{"compound": "one Ta atom on free-standing monolayer 1H-TaS2 with one S vacancy in the upper face", "method": "r2SCAN+rVV10 on rev-vdW-DF2 geometries", "remark": "not checked against measurements; noisy, as this method makes the sheet falsely magnetic", "barrier to pass through the sheet from where it lands (from above) [eV]": 2.07, "barrier to pass through the sheet from where it lands (from below) [eV]": 1.88}
{"compound": "one rhodium atom on an unsupported GaSe monolayer with one selenium vacancy on the upper side", "method": "rev-vdW-DF2 on r2SCAN+rVV10 geometries", "remark": "not checked against measurements; from below, a trap on the path costs more to leave; leaving the opening costs more", "barrier to pass through the sheet from where it lands (from above) [eV]": 2.10, "barrier to pass through the sheet from where it lands (from below) [eV]": 0.22}